Computed values

thermal atomic layer deposition of Ti$_{5}$Si$_{3}$ from TiF$_{4}$ followed by SiH$_{3}$N(CH$_{3}$)$_{2}$ on the mixed Si/Ti-terminated Ti$_{5}$Si$_{3}$(0001) surface, doses: 10 Pa for 2 s then 100 Pa for 10 s, with 5 s purges / a mean-field microkinetic model on optB88-vdW//rev-vdW-DF2 (worse than guessing on published processes) (remark: this model missed its lab check; some by-products' volatility is assumed; no growth of Ti5Si3, with solid TiH2 favoured; that may be false, as this functional puts deposition too far uphill) / net Si growth per cycle (100 °C): 0.00 atoms/nm² / net Ti growth per cycle (100 °C): 0.00 atoms/nm²